Simulation summary

With r²SCAN+rVV10, we obtain for Cs adatom on free-standing graphene with a F-passivated six-atom pore (one ring missing), one F on each of the 6 rim atoms (where it lands) (remark: the spin state depends on the k-mesh) a Cs magnetic moment (Hirshfeld) of 0.00 μ_B and a total spin moment M_tot of 0.63 μ_B.

Calculations on one Cs atom on free-standing pristine monolayer 1H-WS2 (at its deepest site) with r²SCAN+rVV10 (remark: the spin state depends on the k-mesh) yield a Cs magnetic moment (Hirshfeld) of 0.00 μ_B and a total spin moment M_tot of 1 μ_B.

With r²SCAN+rVV10, we obtain for lone Cs atom on a substrate-free pristine 1T-HfS2 single layer (where it lands) (remark: the spin state depends on the k-mesh) a Cs magnetic moment (Hirshfeld) of 0.00 μ_B and a total spin moment M_tot of 1 μ_B.

With r²SCAN+rVV10, we obtain for isolated Cs atom on a suspended pristine 1H-MoS2 monolayer (where it lands) (remark: the spin state depends on the k-mesh) a Cs magnetic moment (Hirshfeld) of 0.00 μ_B and a total spin moment M_tot of 1 μ_B.